Computed values

Calculations on Cr₂Ni₉As [P1̄] with r²SCAN yield a minimum Cr–Ni interatomic distance of 2.45 angstrom, a shortest Ni–Ni bond length of 2.45 angstrom and a minimum Ni–As interatomic distance of 2.47 angstrom.
With r²SCAN, we obtain for Mn₃Si [Pmm2] a shortest Mn–Mn bond length of 2.56 angstrom and a minimum Mn–Si interatomic distance of 2.58 angstrom.
With r²SCAN, we obtain for YFe4Zn8 [I4/mmm] a shortest Fe–Fe bond length of 2.50 angstrom, a minimum Fe–Zn interatomic distance of 2.52 angstrom and a minimum Y–Zn interatomic distance of 2.99 angstrom.
With r²SCAN, we obtain for RhGe [P21/c] a minimum Rh–Ge interatomic distance of 2.47 angstrom.
Calculations on Na2PaPo3 [C2/m] with r2SCAN+rVV10 yield a minimum Pa–Po interatomic distance of 3.17 angstrom and a minimum Na–Po interatomic distance of 3.22 angstrom.
Calculations on Ba₂MgAlTe₅ [Cmc2₁] with r2SCAN+rVV10 yield a minimum Al–Te interatomic distance of 2.58 angstrom, a minimum Mg–Te interatomic distance of 2.82 angstrom and a minimum Ba–Te interatomic distance of 3.41 angstrom.
Calculations on LiTl₃Se₂ [C2/m] with r2SCAN+rVV10 yield a minimum Li–Se interatomic distance of 2.58 angstrom and a minimum Tl–Se interatomic distance of 2.98 angstrom.
With r²SCAN, we obtain for CaZr₂Pd₃ [P4/mmm] a minimum Zr–Pd interatomic distance of 2.76 angstrom and a minimum Ca–Pd interatomic distance of 3.25 angstrom.
Calculations on V₂RhPd [P4/mmm] with r²SCAN yield a minimum V–Rh interatomic distance of 2.64 angstrom and a shortest Pd–Pd bond length of 2.71 angstrom.
With r2SCAN+rVV10, we obtain for Zr₂PTe₂ [R3̄m] a minimum Zr–P interatomic distance of 2.64 angstrom and a minimum Zr–Te interatomic distance of 2.90 angstrom.
Calculations on BaPt2In2 [I4/mmm] with r²SCAN yield a shortest Pt–Pt bond length of 2.71 angstrom, a minimum Pt–In interatomic distance of 2.77 angstrom and a minimum Ba–Pt interatomic distance of 3.50 angstrom.
Calculations on Ca3Hf2TaN6 [C2/m] with r²SCAN yield a minimum Ta–N interatomic distance of 2.15 angstrom, a minimum Hf–N interatomic distance of 2.21 angstrom and a minimum Ca–N interatomic distance of 2.43 angstrom.